Compound; Space group; Functional; Remark; Conduction-band effective mass [m_e]
ordered Mg0.5Cd0.25Zn0.25Se; Amm2, No. 38; r2SCAN+D3(BJ); -; 0.17
MgAg2ZrSe4; I-42m; DFT-HSE06; doubtful; 1.05
ordered In0.5Al0.5P0.5Sb0.5; Pmc2_1, No. 26; MS1; doubtful; 0.29
ordered In0.25Al0.75Sb0.5P0.5; P3m1, No. 156; MS2; -; 0.15
ordered Mg0.5Zn0.5Se; Cm, No. 8; r2SCAN+D3(BJ)-ATM; -; 0.17
SrAl2O4; Fd-3m; r2SCAN+rVV10; -; 0.35
Al6P5As; P3m1, No. 156; MS2; -; 0.33
Ir4SeS3F4; R3m, No. 160; vdW-DF3-opt1; -; 1.81
LiYPtPb; F-43m, No. 216; DFT-r2SCAN; -; 0.10
RbK2LuBr6; R3, No. 146; vdW-DF2; -; 0.37
GaB2NP2; P3m1, No. 156; MS2; -; 0.25
AlAsO4; F-43m, No. 216; DFT-r2SCAN; -; 0.52
Mg4Bi2AsPO12; Amm2, No. 38; DFT-r2SCAN; -; 0.82
BaAlGaSiSe6; P1, No. 1; DFT-PBEsol; -; 0.41
NaTlS; P3m1, No. 156; DFT (LDA); doubtful; 0.37
ScBi3Se2Te4; Pm, No. 6; mBJ; -; 0.28
HgMg3Te2Se2; Amm2; DFT (LDA); -; 0.10
ZnTaNO2; I4/mcm, No. 140; r2SCAN+D3(BJ); -; 0.18
HfRuI4Br2; C2/m, No. 12; r2SCAN+D3(BJ); doubtful; 0.88
AgGaSnS4; I-4, No. 82; r2SCAN+SOC; -; 0.25
Ba2La2O2SeS2; C2/m, No. 12; DFT-HSE06; -; 0.70
Rb2MgI2Cl2; I4/mmm, No. 139; AK13; -; 0.73
LiLaNCl; R3m, No. 160; DFT-r2SCAN; -; 0.50
PbCdSe2; P4/nmm; DFT-HSE06; -; 0.30
ordered Cd0.2Zn0.8Se0.4Te0.6; R3m, No. 160; DFT-r2SCAN; -; 0.11
AgMn2GaTe4; I-42m, No. 121; DFT-PBEsol; -; 0.74
Al4CSO3; Cmc21; DFT (LDA); -; 0.35
LaYMo2N6; Amm2; rVV10; -; 1.17
Y2TaVO8; I-4m2, No. 119; DFT-PBEsol; -; 1.50
ordered CsSnP0.5Sb0.5; P3m1, No. 156; DFT (LDA); -; 0.44
K2SrCd2S4; C2/m; DFT-r2SCAN; -; 0.31
SrMg2Si2O7; Imm2, No. 44; r2SCAN+D3(BJ); -; 0.42